First-principles data

Na2H2P2O6·6H2O (space group C2/c) was studied in r2SCAN+rVV10, where its vibrational free energy at 50 K equals 187 meV/atom, its vibrational free energy at 100 K equals 186 meV/atom, its vibrational free energy at 200 K equals 180 meV/atom, its vibrational free energy at 298 K equals 168 meV/atom, its vibrational free energy at 600 K equals 108 meV/atom and its vibrational free energy at 1000 K equals -13 meV/atom.
Within r²SCAN, K4Na2TeO6 (space group P21/c) is found to have a vibrational free energy at 50 K of 51 meV/atom, a vibrational free energy at 100 K of 48 meV/atom, a vibrational free energy at 200 K of 35 meV/atom, a vibrational free energy at 298 K of 13 meV/atom, a vibrational free energy at 600 K of -94 meV/atom and a vibrational free energy at 1000 K of -292 meV/atom.
TlCuAsO4 (space group C2/c) was studied in r²SCAN, where its vibrational free energy at 50 K equals 62 meV/atom, its vibrational free energy at 100 K equals 58 meV/atom, its vibrational free energy at 200 K equals 43 meV/atom, its vibrational free energy at 298 K equals 19 meV/atom, its vibrational free energy at 600 K equals -89 meV/atom and its vibrational free energy at 1000 K equals -287 meV/atom.
Within r2SCAN+rVV10, CuMoTeO6 (space group P21212) is found to have a vibrational free energy at 50 K of 67 meV/atom, a vibrational free energy at 100 K of 65 meV/atom, a vibrational free energy at 200 K of 54 meV/atom, a vibrational free energy at 298 K of 36 meV/atom, a vibrational free energy at 600 K of -56 meV/atom and a vibrational free energy at 1000 K of -233 meV/atom.
Within r2SCAN+rVV10, YAsTe (space group Pnma) is found to have a vibrational free energy at 50 K of 25 meV/atom, a vibrational free energy at 100 K of 20 meV/atom, a vibrational free energy at 200 K of -2 meV/atom, a vibrational free energy at 298 K of -36 meV/atom, a vibrational free energy at 600 K of -183 meV/atom and a vibrational free energy at 1000 K of -437 meV/atom.
Within r2SCAN+rVV10, C12H18BaN8O10 (space group C2) is found to have a vibrational free energy at 50 K of 199 meV/atom, a vibrational free energy at 100 K of 198 meV/atom, a vibrational free energy at 200 K of 191 meV/atom, a vibrational free energy at 298 K of 181 meV/atom, a vibrational free energy at 600 K of 130 meV/atom and a vibrational free energy at 1000 K of 24 meV/atom.
Zr4Zn2O (space group C2/m) was studied in r²SCAN, where its vibrational free energy at 50 K equals 34 meV/atom, its vibrational free energy at 100 K equals 31 meV/atom, its vibrational free energy at 200 K equals 14 meV/atom, its vibrational free energy at 298 K equals -14 meV/atom, its vibrational free energy at 600 K equals -142 meV/atom and its vibrational free energy at 1000 K equals -371 meV/atom.
AgMgNiF6 (space group C2/c) was studied in r2SCAN+U, where its vibrational free energy at 50 K equals 51 meV/atom, its vibrational free energy at 100 K equals 49 meV/atom, its vibrational free energy at 200 K equals 38 meV/atom, its vibrational free energy at 298 K equals 18 meV/atom, its vibrational free energy at 600 K equals -83 meV/atom and its vibrational free energy at 1000 K equals -275 meV/atom.
CaMnTi(PO4)3 (space group Cc) was studied in r2SCAN+U, where its vibrational free energy at 50 K equals 90 meV/atom, its vibrational free energy at 100 K equals 89 meV/atom, its vibrational free energy at 200 K equals 81 meV/atom, its vibrational free energy at 298 K equals 67 meV/atom, its vibrational free energy at 600 K equals -8 meV/atom and its vibrational free energy at 1000 K equals -159 meV/atom.
Within r²SCAN, La2Ti2O7 (space group C2/m) is found to have a vibrational free energy at 50 K of 62 meV/atom, a vibrational free energy at 100 K of 60 meV/atom, a vibrational free energy at 200 K of 48 meV/atom, a vibrational free energy at 298 K of 29 meV/atom, a vibrational free energy at 600 K of -68 meV/atom and a vibrational free energy at 1000 K of -252 meV/atom.
Within r2SCAN+U, Mg7FeSi4O16 (space group P-1) is found to have a vibrational free energy at 50 K of 86 meV/atom, a vibrational free energy at 100 K of 85 meV/atom, a vibrational free energy at 200 K of 80 meV/atom, a vibrational free energy at 298 K of 69 meV/atom, a vibrational free energy at 600 K of 2 meV/atom and a vibrational free energy at 1000 K of -139 meV/atom.
Ba4ZrRu3O12 (space group R-3m) was studied in r²SCAN, where its vibrational free energy at 50 K equals 56 meV/atom, its vibrational free energy at 100 K equals 53 meV/atom, its vibrational free energy at 200 K equals 41 meV/atom, its vibrational free energy at 298 K equals 20 meV/atom, its vibrational free energy at 600 K equals -81 meV/atom and its vibrational free energy at 1000 K equals -271 meV/atom.
Within r2SCAN+U, BiCrO3 (space group C2/c) is found to have a vibrational free energy at 50 K of 61 meV/atom, a vibrational free energy at 100 K of 59 meV/atom, a vibrational free energy at 200 K of 48 meV/atom, a vibrational free energy at 298 K of 29 meV/atom, a vibrational free energy at 600 K of -64 meV/atom and a vibrational free energy at 1000 K of -244 meV/atom.
Within r²SCAN, Ca8PtN4 (space group F-43m) is found to have a vibrational free energy at 50 K of 43 meV/atom, a vibrational free energy at 100 K of 40 meV/atom, a vibrational free energy at 200 K of 25 meV/atom, a vibrational free energy at 298 K of 1 meV/atom, a vibrational free energy at 600 K of -114 meV/atom and a vibrational free energy at 1000 K of -326 meV/atom.
Within r2SCAN+rVV10, CuTa2F12 (space group P-1) is found to have a vibrational free energy at 50 K of 55 meV/atom, a vibrational free energy at 100 K of 52 meV/atom, a vibrational free energy at 200 K of 37 meV/atom, a vibrational free energy at 298 K of 15 meV/atom, a vibrational free energy at 600 K of -93 meV/atom and a vibrational free energy at 1000 K of -293 meV/atom.
K2Na(NH2)3 (space group P42/m) was studied in r²SCAN, where its vibrational free energy at 50 K equals 165 meV/atom, its vibrational free energy at 100 K equals 162 meV/atom, its vibrational free energy at 200 K equals 152 meV/atom, its vibrational free energy at 298 K equals 134 meV/atom, its vibrational free energy at 600 K equals 49 meV/atom and its vibrational free energy at 1000 K equals -108 meV/atom.
ZnNiO2 (space group R-3m) was studied in r2SCAN+U, where its vibrational free energy at 50 K equals 55 meV/atom, its vibrational free energy at 100 K equals 54 meV/atom, its vibrational free energy at 200 K equals 45 meV/atom, its vibrational free energy at 298 K equals 27 meV/atom, its vibrational free energy at 600 K equals -66 meV/atom and its vibrational free energy at 1000 K equals -245 meV/atom.
Cs5AuBr4 (space group I4/mmm) was studied in r2SCAN+rVV10, where its vibrational free energy at 50 K equals 7 meV/atom, its vibrational free energy at 100 K equals -6 meV/atom, its vibrational free energy at 200 K equals -49 meV/atom, its vibrational free energy at 298 K equals -105 meV/atom, its vibrational free energy at 600 K equals -320 meV/atom and its vibrational free energy at 1000 K equals -665 meV/atom.
LaYO2Te (space group I4mm) was studied in r²SCAN, where its vibrational free energy at 50 K equals 43 meV/atom, its vibrational free energy at 100 K equals 39 meV/atom, its vibrational free energy at 200 K equals 23 meV/atom, its vibrational free energy at 298 K equals -4 meV/atom, its vibrational free energy at 600 K equals -124 meV/atom and its vibrational free energy at 1000 K equals -342 meV/atom.
Within r²SCAN, PdCrSnO6 (space group P42nm) is found to have a vibrational free energy at 50 K of 75 meV/atom, a vibrational free energy at 100 K of 74 meV/atom, a vibrational free energy at 200 K of 67 meV/atom, a vibrational free energy at 298 K of 54 meV/atom, a vibrational free energy at 600 K of -21 meV/atom and a vibrational free energy at 1000 K of -175 meV/atom.
CaAl2Si2O8 (space group P-3c1) was studied in r²SCAN, where its vibrational free energy at 50 K equals 93 meV/atom, its vibrational free energy at 100 K equals 92 meV/atom, its vibrational free energy at 200 K equals 86 meV/atom, its vibrational free energy at 298 K equals 74 meV/atom, its vibrational free energy at 600 K equals 7 meV/atom and its vibrational free energy at 1000 K equals -134 meV/atom.
Within r2SCAN+rVV10, Cu2SiTe3 (space group Cc) is found to have a vibrational free energy at 50 K of 28 meV/atom, a vibrational free energy at 100 K of 22 meV/atom, a vibrational free energy at 200 K of -1 meV/atom, a vibrational free energy at 298 K of -35 meV/atom, a vibrational free energy at 600 K of -183 meV/atom and a vibrational free energy at 1000 K of -438 meV/atom.
Cs3Ti2Br9 (space group Cmc21) was studied in r2SCAN+U+rVV10, where its vibrational free energy at 50 K equals 17 meV/atom, its vibrational free energy at 100 K equals 8 meV/atom, its vibrational free energy at 200 K equals -24 meV/atom, its vibrational free energy at 298 K equals -68 meV/atom, its vibrational free energy at 600 K equals -247 meV/atom and its vibrational free energy at 1000 K equals -545 meV/atom.
Within r²SCAN, ordered CuIn0.5Ga0.5Se2 (space group I-42m) is found to have a vibrational free energy at 50 K of 26 meV/atom, a vibrational free energy at 100 K of 21 meV/atom, a vibrational free energy at 200 K of -2 meV/atom, a vibrational free energy at 298 K of -36 meV/atom, a vibrational free energy at 600 K of -184 meV/atom and a vibrational free energy at 1000 K of -440 meV/atom.